[PET-OMat-S (machine-learned potential)] tetragonal Pb6CdTe7 (space group I4/mmm, tetragonal): lowest zone-centre optic mode frequency (negative when imaginary) = -50.41 cm⁻¹
[rev-vdW-DF2] L12 YPt3 (space group Pm-3m, cubic): lowest zone-centre optic mode frequency (negative when imaginary) = 119.6 cm⁻¹